Calculated properties

[r²SCAN+rVV10] GeTa₂O₆ in C2/c: volume = 12.4 Å³ per atom
[r²SCAN] Ta₄InC₂ in Cmcm: bulk modulus = 224 GPa
[r²SCAN] Zr₄CuAl in I422: redness a* less yellowness b* = -3.3
[r²SCAN] ZnBeO₂ in Pna2₁: bulk modulus = 181 GPa
[r²SCAN+U with the gap of HSE06, with independent particles] Zn2Fe3CrO8 in R-3m: film's extinction coefficient k at 365 nm = 0.17, film's refractive index n at 365 nm = 2.44
[HSE] LuTa₃O₉ in P2₁/m, temperature: 300: lattice thermal conductivity in its best direction at 300 K by the Boltzmann equation in HSE06 = 6.81 W/(m K), mean lattice thermal conductivity with one isotope of each element at 300 K by the Boltzmann equation in HSE06 = 5.02 W/(m K), share of the heat-carrying phonons' scattering that is by four-phonon collisions at 300 K by the Boltzmann equation in HSE06 = 6.8 %, free path beyond which half of the heat is carried at 300 K by the Boltzmann equation in HSE06 = 14.7 nm, lattice thermal conductivity along a at 300 K by the Boltzmann equation in HSE06 = 4.12 W/(m K), lattice thermal conductivity along b at 300 K by the Boltzmann equation in HSE06 = 6.81 W/(m K)
[r²SCAN+U] NiGeTeO₆ in P3̄1c: bulk modulus = 160 GPa
[r²SCAN] AgSbTe₂ in R3̄m: energy of formation = -0.10 eV per atom [experiment: AgSbTe2 (Fm-3m): formation enthalpy -44.5 kJ/mol (298 K, EMF)]
[rev-vdW-DF2] LiN₂ in P6₃/mmc: volume = 9.7 Å³ per atom
[r²SCAN+rVV10] BaNd₂S₄ in I4̄2d (remark: 4f levels left out): calculated band gap = 2.25 eV
[MPB, on r²SCAN with the gap of HSE06] n = 2 Ruddlesden–Popper Sr₃Ti₂O₇: shortest wavelength at which a waveguide's dispersion is anomalous = 683 nm
[strained cells' stresses (r²SCAN+rVV10)] LiMg₂InTe₄ in I4̄2m: longitudinal modulus, as AMSET was given it = 49 GPa
[PBEsol, with HSE06's band energies] LiNbO3-type ZnGeO3 in R3c: acoustic phonons' share of the electrons' resistance, to the nearest 5% = 5 %, momentum relaxation time of electrons = 43 fs, electron mobility from full matrix elements, along the best axis = 290 cm²/(V s), size of the Seebeck coefficient with 10¹⁸ electrons per cm³, by that model = 280 μV/K, electrons' density-of-states mass on HSE06's bands = 0.27 mₑ, electron mobility in the basal plane, where the crystal is tetragonal, trigonal or hexagonal = 290 cm²/(V s)
[r²SCAN+U] CuCdMn₂O₆ in C2/m: energy of formation = -1.54 eV per atom
[r²SCAN+U with the gap of HSE06, with independent particles] Pb₂CoWO₆ in C2/m: film's extinction coefficient k at 248 nm = 1.25, film's refractive index n at 248 nm = 3.20
[r²SCAN] VAu4 in I4/m, (231) surface: surface energy = 1.14 J/m²